With r2SCAN+rVV10, we obtain for bis(ethylcyclopentadienyl)ruthenium adsorbed on a full inhibitor layer of butylphosphonic acid (bound by BuPO3H2 → PC4H10O3* + ½ H2; 5.7 per nm²) on bare Ru(0001) (1.57 nm² cell) (remark: not checked against measurements; the reference layer relaxed to a lower form) a molecular adsorption energy (negative if bound) of -0.67 eV.
With optB88-vdW//r2SCAN+rVV10, we obtain for (1,3-cyclohexadiene)(p-cymene)ruthenium adsorbed on a full inhibitor layer of (dimethylamino)trimethylsilane (bound by SiMe3(NMe2) + H* → SiC3H9* + C2H7N; 2.8 per nm²), less one molecule per cell, on amorphous SiO₂ surface bearing 4.1 OH groups per nm² (1.45 nm² of surface per supercell) (remark: not checked against measurements; one patch of a glass that a learned potential made; the slab has a lower form) a molecular adsorption energy (negative if bound) of -1.20 eV.
Calculations on tetraisopropoxohafnium adsorbed on a full inhibitor layer of aniline (bound by aniline → C6H6N* + ½ H2; 2.0 per nm²) on clean (110) surface of tungsten (1.48 nm² of surface per supercell) with optB88-vdW//r2SCAN+rVV10 (remark: not checked against measurements) yield a molecular adsorption energy (negative if bound) of -2.02 eV.
Calculations on tetrakis(dimethylamido)hafnium adsorbed on a full inhibitor layer of pivalic acid (bound by tBuCOOH + NH2* → C5H9O2* + NH3; 3.4 per nm²) on amorphous Si₃N₄ surface with 4.3 NH₂ nm⁻² and 4.3 NH nm⁻² (1.16 nm² of surface per supercell) with HSE06-D3(BJ)//r2SCAN+rVV10 (remark: not checked against measurements; one patch of a glass that a learned potential made; the slab has a lower form) yield a molecular adsorption energy (negative if bound) of -0.67 eV.